r²SCAN+rVV10 run on hexagonal As₃Mo₃Rb₂ (P6̄m2) finished: Re(ε) at 633 nm = 17, imaginary dielectric function ε2(633 nm) = 9.0
DFT-r2SCAN run on tetragonal C₂Hf₃Rh₂ (I4/mmm) finished: Re(ε) at 633 nm = 9.2, imaginary dielectric function ε2(633 nm) = 18
DFT-r2SCAN run on monoclinic Hf₂Sc₂Zr₃ (C2/m) finished: Re(ε) at 633 nm = 0.24, imaginary dielectric function ε2(633 nm) = 21
DFT-r2SCAN run on tetragonal Pd₂Sc₃Zn (P4/mmm) finished: Re(ε) at 633 nm = -5.6, imaginary dielectric function ε2(633 nm) = 8.4
DFT-r2SCAN run on La2RhPt4Ga3 (P-4m2) finished: Re(ε) at 633 nm = -4.3, imaginary dielectric function ε2(633 nm) = 20
DFT-r2SCAN run on orthorhombic PRu₂Sn (Pmmn) finished: Re(ε) at 633 nm = 4.9, imaginary dielectric function ε2(633 nm) = 14
DFT-r2SCAN run on SrCa4Au5 (P4/mmm) finished: Re(ε) at 633 nm = -4.2, imaginary dielectric function ε2(633 nm) = 4.0
DFT-r2SCAN run on orthorhombic NiP₂Pd₃ (Ibam) finished: Re(ε) at 633 nm = -1.3, imaginary dielectric function ε2(633 nm) = 13
DFT-r2SCAN run on tetragonal NbSn₂Ta₅ (P4̄m2) finished: Re(ε) at 633 nm = 3.9, imaginary dielectric function ε2(633 nm) = 27
DFT-r2SCAN run on rhombohedral AlNi₂Y (R3̄m) finished: Re(ε) at 633 nm = -5.8, imaginary dielectric function ε2(633 nm) = 16
DFT-r2SCAN run on pyrite-type IrTe₂ finished: Re(ε) at 633 nm = 14, imaginary dielectric function ε2(633 nm) = 7.9
DFT-r2SCAN run on tetragonal Ca₂InSn₂ (P4/mbm) finished: Re(ε) at 633 nm = 1.9, imaginary dielectric function ε2(633 nm) = 18
DFT-r2SCAN run on hexagonal Pd₃Zr₇ (P6₃mc) finished: Re(ε) at 633 nm = -4.6, imaginary dielectric function ε2(633 nm) = 21
r²SCAN+rVV10 run on La4PdPtI2 (P2/m) finished: Re(ε) at 633 nm = 0.58, imaginary dielectric function ε2(633 nm) = 7.4
DFT-r2SCAN run on orthorhombic IrSbSc (Pnma) finished: Re(ε) at 633 nm = 4.9, imaginary dielectric function ε2(633 nm) = 11
DFT-r2SCAN run on Y4Mg3Pt2 (P2/m) finished: Re(ε) at 633 nm = -3.6, imaginary dielectric function ε2(633 nm) = 14